Calculated properties

At the HSE06 hybrid DFT level, a Si dangling bond (backed by two O and one Si) with added CH3 near the interface of SiO2 on Si0.75Ge0.25(110) strained to Si (1.4 Å into the amorphous SiO2 from interface 1) (remark: one site in one model; the site was built around H, so may be tight; a lower structure may be missing; not checked against measurements) shows an energy released on binding a free CH3 radical (positive if bound), charge 0 throughout of 3.17 eV, a binding energy (positive if bound) relative to a free CH3 radical, Fermi level at the VBM of Si0.75Ge0.25 of 2.82 eV, a CH3 binding energy vs. the free radical, positive when bound, E_F at Si0.75Ge0.25 mid-gap of 3.17 eV and an energy released on binding a free CH3 radical, E_F at the CBM of Si0.75Ge0.25 of 3.17 eV.